First-principles data

removal of one chlorine atom from an isolated CFClBrI molecule to leave CFBrI / B2GP-PLYP-D3(BJ)//ωB97X-D3(BJ) (remark: not checked against measurements) / bond dissociation energy (BDE) at 0 K: 3.07 eV
Cu (space group Fm-3m), atomic selenium adsorbed on the (111) surface, stepped (557) surface, no reconstruction, close-packed A steps separated by 12.4 Å terraces, Se adsorbed every 7.6 Å along the step in a threefold hcp site formed by 2 edge and 1 terrace Cu atoms / GGA-PBEsol (remark: not checked against measurements; on a coarse k-mesh; may be a saddle) / energy relative to the most stable step site: 0.40 eV
SiClF3* dissociation to SiClF2* and F* on C54-phase TiSi2(131) with mixed Si/Ti termination (indexed with a < b < c) / harmonic transition-state theory on r2SCAN+rVV10//rev-vdW-DF2 (remark: the same calculation in rev-vdW-DF2 missed its lab check on barriers; DFT didn't follow the whole path) / log10(k_f/s⁻¹) at 200 °C: 9.7 / log10(k_f/s⁻¹) at 300 °C: 10.2 / log10(k_f/s⁻¹) at 400 °C: 10.5 / base-10 logarithm of the per-site reverse rate constant in s⁻¹ at 300 °C and unit coverages: -5.6 / log10 of the reactive uptake coefficient per gas-surface collision at T = 300 °C: -0.3
bare amorphous InGaZnO4, surface Zn atom (bonded to 3 O, and to O of the adsorbate; 1.7 Å below the adsorbate-free surface's top heavy atom) beside intact adsorbed RuO4, coverage 0.86 per nm² / PBEsol ΔSCF on r2SCAN+rVV10 geometries (remark: its lab check passed, but had no case like this; one small patch, and a learned potential made the glass; its calibration, in a metal, may not carry over) / Zn 2p3/2 XPS binding energy referred to the vacuum level of the surface before adsorption and calibrated to a single measured peak: 1027.56 eV
reaction Ru(Me-amd)2(CO)2(g) + 4 NH3(g) → Ru(s) + 8 HCN(g) + 2 CO(g) + 11 H2(g), Me-amd: N,N'-dimethylacetamidinate / optB88-vdW//rev-vdW-DF2 (remark: this method missed its lab check, putting depositions too far uphill) / E_elec(products) − E_elec(reactants): 17.36 eV / Gibbs free energy change at 200 °C for gaseous reactants and products each at 1 bar: 4.06 eV / Gibbs free energy change at 300 °C for gaseous reactants and products each at 1 bar: 1.89 eV / Gibbs free energy change at 400 °C for gaseous reactants and products each at 1 bar: -0.30 eV
splitting of SiCl3CH3* into CH3* and SiCl3* on the NiSi2(111) surface with silicon as the outermost layer / RPBE//rev-vdW-DF2 (remark: the reactant is unbound in this method, so this means little) / transition-state energy relative to the adsorbed reactant: 1.64 eV
2×1-reconstructed Si(100) slab with both atoms of every dimer singly H-terminated, Si atom (in C4H13N2Si; bonded to H and 2 N, and to Si of the surface) of the adsorbed product of the step Si-H* + SiH(NMe2)3 → Si-SiH(NMe2)2* + HNMe2, adsorbed at an areal density of 0.85/nm² / HSE06 ΔSCF on r2SCAN+rVV10 geometries (remark: not checked against measurements; the product may have lower forms) / core-level Si 2p3/2 binding-energy shift (relative to Si bonded to H and 3 N in gaseous SiH(NMe2)3): -1.19 eV
m-HfO2(-111)-supported Pd_5 cluster (bare support), putative global minimum, unreacted with the surface / r2SCAN+rVV10 (remark: this method missed its lab check) / energy per atom to break the cluster up completely into isolated adatoms on the surface: 0.72 eV / detachment energy of one atom to an isolated adatom: 1.10 eV / E_b = (E_slab + n E_atom − E_cluster/slab)/n: 3.10 eV / fragmentation energy into adsorbed clusters of 3 and 2 atoms: 2.07 eV